First-principles data

lanthanum orthotantalate (#88), +3.6% biaxial strain in the (001) plane, other dimensions held; PET-OMat-S (machine-learned potential); lowest Γ-point phonon frequency excluding acoustic modes (imaginary reported as negative) 81.74 1/cm
CsBrF2 (#166); PBEsol; lowest Γ-point phonon frequency excluding acoustic modes (imaginary reported as negative) 64.72 1/cm; relative permittivity εr (electronic contribution, averaged over directions) 2.758; static refractive index n(0) averaged over directions 1.661; birefringence n∥ − n⊥ relative to the optic axis 0.228
CsTlBa2Br6 (#146); r²SCAN; lowest Γ-point phonon frequency excluding acoustic modes (imaginary reported as negative) 32.18 1/cm; relative permittivity εr (electronic contribution, averaged over directions) 2.808; static refractive index n(0) averaged over directions 1.676; birefringence n∥ − n⊥ relative to the optic axis -0.023
In2S3 (R-3c), +3% shear strain between [0001] and [1-100]; HSE06; lowest Γ-point phonon frequency excluding acoustic modes (imaginary reported as negative) 62.93 1/cm